DFT results

* isolated slab with 8 metal-atom layers built from bulk ferroelectric Pca21 ZrO$_{2}$ in the (011) orientation, polar axis c, 1×2 cell, with 1 × (OH⁻ added on the positive face and H⁺ added on the negative face) per 76 Å² cell: LDA on r2SCAN+rVV10 geometries (remark: not checked against measurements; includes the effect of the field from its faces' net charge) slab energy in excess of the bulk crystal and free H$_{2}$O at 0 K, divided by the total area of both surfaces 1.471 J m-2, ΔE vs. bulk m-phase (P21/c) and free H$_{2}$O at 0 K 474.4 meV per cation
* a free-standing (001) film of 6 cation layers cut from polar orthorhombic (Pca21) HfO2, polar axis c, 1×2 cell, with 1 × (F⁻ added on the positive face and O replaced by F on the negative face) per 52 Å² cell: r2SCAN+rVV10 (remark: not checked against measurements; includes the effect of the field from its faces' net charge) surface excess energy per unit area, averaged over the top and bottom surfaces and referenced to the crystal and free HF and H$_{2}$O at 0 K 1.846 J m-2, ΔE vs. bulk m-phase (P21/c) and free HF and H$_{2}$O at 0 K 547.9 meV per cation